Calculated properties

Formula & Symmetry & Case & Method & Remark & Result \\
\hline
tungsten ruthenium silicide WRu2Si & P4/mmm, No. 123 & (110) facet, 4.0 Å film & DFT-r2SCAN & - & computed bandgap 0.0 eV \\
Nb6PtAl intermetallic & Pm-3, No. 200 & Si-on-Al substitution, 1 in 4 & DFT-r2SCAN & - & cell length a 5.167 angstrom; avg. dopant–NN distance (12 neighbors) 2.828 angstrom; ΔV/V (per-atom volumes) -0.465 % \\
Ti3GeC & Cmcm, No. 63 & - & DFT-PBEsol & - & E_f -0.9 eV per atom \\
barium palladium oxide BaPdO3 & P6_3mc, No. 186 & - & DFT-HSE06 & doubtful & harmonic mean of the directional hole effective masses 3.381 m0 \\